Relaxed structures from a DFT study of the gas-phase abstraction CrO2Cl2 + SiCl3 → CrO2Cl + SiCl4

They can include metastable forms and fragments. Learned potentials proposed many of the starting structures.

The products' complex (5 Cl, 1 Cr, 2 O and 1 Si atoms, doublet), relaxed in ωB97X-D3(BJ):
9
pbc="F F F"
Cr 0.655 1.205 -1.104
Cl 0.498 0.551 1.183
Cl 2.552 2.227 -0.883
O -0.543 2.149 -1.398
O 0.726 -0.143 -1.883
Cl -1.318 -1.505 2.906
Si -0.719 -1.149 1.026
Cl 0.4 -2.641 0.321
Cl -2.251 -0.693 -0.168

The reactants' complex (5 Cl, 1 Cr, 2 O and 1 Si atoms, doublet), relaxed in ωB97X-D3(BJ):
9
pbc="F F F"
Cr -0.144 1.675 -0.371
Cl -0.152 1.74 1.732
Cl 0.66 3.45 -1.175
O -1.575 1.499 -0.881
O 0.697 0.486 -0.839
Cl 1.472 -1.636 1.641
Si 0.053 -2.668 0.604
Cl -1.686 -1.599 0.603
Cl 0.674 -2.947 -1.314
